DFT results

beta-Ga2O3, Be substituting for Ga, Wyckoff letter i, multiplicity 4, bonded to 4 O, mean bond length 1.85 Å | r2SCAN with HSE06 band edges + a polaron self-interaction correction (remark: the host's gap may be too narrow; the carriers probably lie mostly on the host's atoms; this method missed its lab check) | (0/−1) CTL above the VBM: 1.60 eV | (0/−1) CTL below the CBM: 2.60 eV
the gas-phase reaction Te(CF3)2 → Te(CF3) + CF3 | PBE0-D3(BJ) (remark: spin-orbit coupling is treated only roughly) | enthalpy of bond dissociation at 298 K: 200.4 kJ/mol | entropy of reaction at 298 K and 1 bar: 178 J/(mol K)
the reaction Al(Me-amd)Cl2* → AlCl2* + Me-amd* on Al/Ir-terminated IrAl(110), Me-amd: N,N'-dimethylacetamidinate | r2SCAN+rVV10//rev-vdW-DF2 (remark: the same calculation in rev-vdW-DF2 missed its lab check) | activation energy from the adsorbed reactant: 0.19 eV | apparent activation barrier, referenced to the gas-phase reactant: -2.18 eV
initially bare (100) surface of TiN after replacing 2.8 N per nm² with 3 Cl each, surface area of 0.71 nm² per cell | r2SCAN+rVV10 (remark: a rebuilt layer, which a real surface needn't reach) | work function (WF): 4.64 eV | work function shift with respect to the unmodified surface: 1.84 eV
a shorted capacitor of wurtzite GaN (0001) between O-ended RuO2(101) electrodes, 8 cation planes thick, rutile RuO2 strained to fit the film, single domain | r2SCAN+rVV10 (remark: the same calculation in HSE06 missed its lab check; the electrode is strained by up to 5.2%; an electrode reconstructed; an interface reacted; in GaN, electron barriers came out too high and hole barriers too low) | n-type Schottky barrier with polarisation pointing away from the interface: 1.69 eV | electron injection barrier at the electrode to which the polarization points: 0.89 eV | hole barrier height for polarization directed away from the interface: 0.66 eV | EF − EV at the interface that the polarisation points towards: 1.46 eV
gaseous Ni(dmae)2, dmae: 2-dimethylaminoethoxo | ωB97M-V//PBE0-D3(BJ) (remark: a ground state's spin is unsure) | spin multiplicity of the lowest-energy spin state: 1
surface reaction cyclo[C(CH2CH3)CH2CH2CH2CH](ads) → cyclo[C(CH2CH3)CH2CH2CHCH](ads) + H(ads) on CoAl(110) with mixed Al/Co termination | rev-vdW-DF2 | TS C···H distance (bond cleavage): 1.50 Å | absolute value of the transition-state imaginary frequency, frozen slab: 855 1/cm | net adsorbate charge at the transition state from Bader analysis: -0.74 e | zero-point energy contribution to the forward activation barrier: -0.14 eV
ordered Hf0.5Zr0.5O2 [Pc], Mg-C pair (Mg_Hf–C_O), polar orthorhombic phase, Hf and Zr in alternate (001) planes, charge +2, at a 3-fold site of O, C1 symmetry, local vibrational mode: the 3rd highest of 3 | RPBE at r2SCAN's lattice (remark: its lab check passed, but had no case like this; may lie within the host's longitudinal optical band) | ω_harm: 788 1/cm
bare Pt(111), reaction Si(nPr)(OMe)3 → Si(nPr)(OMe)2* + OMe* (Si(nPr)(OMe)3 = trimethoxy(propyl)silane), 1.07 nm² cell, gas at 10 Pa | transition-state theory on optB88-vdW//r2SCAN+rVV10 (remark: r2SCAN+rVV10 missed its lab check on sticking probabilities; its electronic state is in doubt; the product can fall back, so it assumes a further step that takes 1 s) | log₁₀ of the net reaction rate per surface site (s⁻¹) at 150 °C, side reactions ignored: -10.7 | log₁₀ of the net reaction rate per surface site (s⁻¹) at 250 °C, side reactions ignored: -11.8 | log₁₀ of the net reaction rate per surface site (s⁻¹) at 350 °C, side reactions ignored: -12.5 | log₁₀ of the net reaction rate per surface site (s⁻¹) at 450 °C, side reactions ignored: -13.0
SiH3(NiPr2) on the (0001) face of low-quartz SiO2 bearing 9.7 geminal silanol groups per nm², 0.70 intact molecules per nm² | rev-vdW-DF2//r2SCAN+rVV10 (remark: the same calculation in r2SCAN+rVV10 missed its lab check) | binding energy to the surface (negative if bound): -0.61 eV
clean Ru(0001), C atom (in C10H9Ru; bonded to H and 2 C, and to 2 Ru of the surface; one of 2 alike) of reacted RuCp2 (split into C10H9Ru (on Ru) and H (on Ru)), adsorbed at a surface density of 0.99 × 10¹⁴ per cm² | RPBE ΔSCF on r2SCAN+rVV10 geometries (remark: its lab check passed, but had no case like this; other products may be lower) | binding energy Eb of the carbon 1s level with respect to the Fermi energy after calibration to one experimental line: 284.59 eV
interstitial hydrogen near the interface of a pseudomorphic Si0.75Ge0.25 layer on Si(001), 4.1 Å into Si from interface 1, 2 Si bonds at q = +1, 1 Si bonds at q = -1 | HSE06 hybrid DFT (remark: one site in one model; a metastable level; this method missed its lab check) | 0/-1 trap level above the Si0.75Ge0.25 valence band edge: 0.39 eV | depth of the (0/-1) level below the Si0.75Ge0.25 conduction band minimum: 0.52 eV | defect level (0/-1) above EV of silicon: 0.65 eV | (0/-1) charge transition level below the CBM of Si: 0.48 eV